DFT results

1. bare Pt(111) substrate, ordered monolayer of the carboxylic acid C7H6O2 (R-COOH → RCOO* + ½ H2, R = phenyl), molecules packed at 5 per nm², 2 to a cell: optB88-vdW on rev-vdW-DF2 geometries (remark: not checked against measurements) SAM formation energy per molecule vs the unfunctionalized surface and gas-phase precursor (negative if exothermic) -0.84 eV
2. bare Re(0001) substrate, ordered monolayer of the thiol C6H6S (R-SH → RS* + ½ H2, R = phenyl), molecules packed at 5.08 per nm², 2 to a cell: rev-vdW-DF2 (remark: not checked against measurements) SAM formation energy per molecule vs the unfunctionalized surface and gas-phase precursor (negative if exothermic) -2.20 eV, reaction energy per unit area relative to the uncoated surface and gas-phase molecules (negative = favorable) -11.2 eV/nm², bare-substrate work function 5.28 eV